Calculated properties

crystal  space group  method  lowest optical phonon at the zone centre (negative if imaginary) [cm⁻¹]
Zn<sub>5</sub>S<sub>4</sub>Se  R3m  SevenNet-l3i5 (machine-learned potential)  41.90